We ran DFT (PBEsol) on a single Mn adatom on Cu(111) under 1.5% of biaxial compression (remark: not checked against measurements) and found that its hopping diffusion barrier in the easiest direction is 0.026 eV.